First-principles data

When Ba3ZnAl4 in Pmmn is calculated with DFT-r2SCAN, the total magnetic moment per atom is 0.0 Bohr magnetons per atom.
When the (10-17) surface of PbZnIn2O6 in R3 is calculated with DFT-r2SCAN (remark: may be polar), the surface energy per unit area is 1.1 J m⁻².